Compound; Space group; Theory; Result
orthorhombic Ti3Mo2Zn; Cmmm, No. 65; GGA-PBEsol; "lowest ω_opt(Γ) (< 0 if imaginary) 126.4 1/cm; electron-phonon coupling constant λ 0.568; electron mean free path (EMFP) at room temperature 3.855 nm"
rhombohedral SnHfO3; R3m, No. 160; HSE; "harmonic mean of the directional hole effective masses 0.928 mₑ; largest normal-mode wavenumber at the simulation cell's Brillouin-zone center 802.0 1/cm"